Simulation summary

| Compound | System | Theory | Result |
|---|---|---|---|
| Si(001)-(2×1) with SB steps having rebonded edges and H passivation away from the reaction site | reaction Ga(C2H5)3(g) → Ga(C2H5)2* + C2H5* (dissociative adsorption) at two neighbouring rebonded atoms at a step's foot (bare Si and bare Si), A = 4.73 nm² per surface cell | r²SCAN+rVV10 | change in the pre-reaction adsorption energy on including ZPE -0.02 eV; zero-point correction to ΔE_rxn, from the separated reactants to the product 0.03 eV |
| α-cristobalite SiO2(101) with 4.9 single silanols per nm² | etch step (*CH2)2(*O)SiF + HCl(g) → (*CH2)2SiClF + *OH (HCl breaking the Si-O back bond; CH2 in place of two of the site's O neighbours), 1.63 nm² cell | r²SCAN+rVV10 | ZPE(adsorbed reactant state) − ZPE(separated reactants) 0.05 eV; zero-point vibrational energy (ZPVE) contribution to the reaction energy from isolated reactants to product 0.14 eV |